Computed values

At the DFT-r2SCAN level, Al₅FeRu₄(110) surface [#123] (4.2 Å film) shows a net moment of 0.54 μB per atom.
According to DFT-PBEsol, OPb₂V₆ [#164] has a volume of 14.3 Å³ per atom.
According to DFT-PBEsol, a neutral Si vacancy (site 3 of 11) in Ge3Si11 [Cm] (28-atom cell) has a mean outward shift of the defect site's first shell of neighbours of -0.574 Å and a largest shift of a host atom of 2.080 Å.
At the DFT-PBEsol level, the (10-10) surface of Zr3Au3Cu2 [P-62m] (17.8 Å film) shows a density of states within about 0.2 eV of the Fermi level of 0.966 states/eV per atom.
According to rev-vdW-DF2, ordered Ta₀.₇₅Nb₀.₂₅W [#47] (remark: doubtful: it includes the strain energy of another functional's geometry) has an energy of formation of -0.08 eV per atom.
At the DFT (LDA) level, a neutral H-site vacancy in Ca₅Ge₃H [#140] (36-atom cell, from the pure elements) (remark: doubtful: it includes the strain energy of another functional's geometry) shows a defect formation energy of 0.78 eV.
At the r2SCAN+SOC level, PbTa₇W₈ [#12] (far pair) shows a density of states within about 0.4 eV of the Fermi level of 0.645 states/eV per atom.
According to MACE-MPA-0 (machine-learned potential), AlCoLa₂O₆ [#148] (remark: without LO-TO splitting) has a top optical phonon of 515 cm⁻¹.